1. SrAu2Sn2 in P4/nmm, (100) surface, 7.0 Å film: PBEsol theoretical band gap 0.0 eV